amorphous InGaZnO4, O atom (bonded to 2 In and 1 Ga; 2.91 Å from the defect) at an O vacancy (charge 0; the missing O was bonded to 2 Ga and 1 Zn; nearest metals Ga at 1.6 Å, Ga at 1.6 Å, Zn at 2.0 Å, Zn at 3.8 Å and In at 3.8 Å)
functional: r2SCAN
remark: such values missed their lab check; a learned potential made the glass
C_Q(¹⁷O): 4.56 MHz
electric-field-gradient (EFG) asymmetry η: 0.44